First-principles data

Formula; Symmetry; System; experiment; Method; Result
Bi3SbTe6; Pm; sheet, 2 layers; -; LDA; m_e* 0.08 m₀
alpha-SnSe; Pnma; sheet, 3 layers; bulk SnSe (Pnma): smallest direct gap = 1.3 eV (bulk); rev-vdW-DF2; calculated minimum direct energy gap 0.896 eV
bct indium metal(001) slab; -; 4.6 Å film; In (I4/mmm): mean surface energy = 0.63 J/m² (generally measured just below melting point); PET-MAD-S 1.6 (machine-learned potential); E_surf 0.48 J m-2
monoclinic HfPt2Se5Te(010) slab; Cm; 5.6 Å film; -; r2SCAN; calculated bandgap energy 0.00 eV
orthorhombic Al3PN2(110) slab; Cmc21; 5.0 Å film; -; PBE0@PBE; calculated minimum direct energy gap 3.640 eV
hexagonal ordered Sn0.5Ge0.5(10-10) slab; P63mc; 3.7 Å film, hydrogen-capped; -; PBE; IP 4.89 eV
NiAgIn4; I422; (100) surface, 13.3 Å film; -; PBEsol; "mean NN distance 2.683 Å; height difference between the highest and lowest nuclei in the film 12.03 Å; shortest nearest-neighbor distance 2.582 Å"
rhombohedral ordered Sc0.5Al0.5N(10-10) slab; R-3m; 3.5 Å film; -; PET-OMat-S+D3(BJ) (machine-learned potential); E_surf 2.59 J m-2